[r2SCAN molecular dynamics] initially bare Cu(111), then modified (added Br: 6.1 per nm²), recoil ejection of CuBr from the surface, kick along the outward normal to the group CuBr as a whole with ligands that it shared with its neighbours, which has 9 Cu-Cu and 2 Br-Cu bonds to the surface and whose Cu lies 2.03 Å below the highest atom, 0.66 nm² cell at 0 K (remark: not checked against measurements): estimated residual outward kinetic energy of CuBr after escape, for a recoil energy of 6.232 eV = 0.52 eV, estimated residual outward kinetic energy of CuBr after escape, for a recoil energy of 6.937 eV = 1.72 eV